{"compound": "orthorhombic K₂Au₂Se₃S", "space_group": "#38", "method": "HSE06", "formation energy [eV/atom]": -0.6}